Calculated properties

When the (110) surface of zinc-blende GaAs (space group F-43m) (6.0 Å film) is calculated with PBEsol, the electron affinity is 4.87 eV. Experimentally, it has an electron affinity of 4.07 eV (single crystal, (110) face, photoelectric threshold minus gap).
When the (110) surface of rock-salt ZnO (d_slab = 6.1 Å) is calculated with PW91, the electron affinity is 5.24 eV. Measurements on ZnO (wurtzite, P63mc) find an electron affinity of 4.35 eV.
We ran PBEsol on the (11-20) surface of gallium aluminum oxide (GaAl3O6) (space group #148) (d_slab = 4.8 Å) and found that its electron affinity is 4.02 eV.
We ran PBEsol on the (10-10) surface of scandium indium gallium oxide (Sc2InGaO6) (space group #164) (d_slab = 5.8 Å) and found that its electron affinity is 4.53 eV.